Calculated properties

r2SCAN+rVV10 run on Fe2 Ni5(100) slab (C2/c), film 10.9 angstroms in thickness finished: work function = 4.27 eV